Computed values

| Formula | Case | Method | Distance from Cu to the nearest O donor atom of the ligand [Å] | Longest bond length from Cu to the ligand's O [Å] |
|---|---|---|---|---|
| Cu(NO$_{3}$)$_{3}$²⁻ (aq) | distorted trigonal planar, singlet, ligand bound by 3 O; ligand, in any protonation state: nitrate | B3LYP-D4/C-PCM with no outer waters | 2.001 | 2.191 |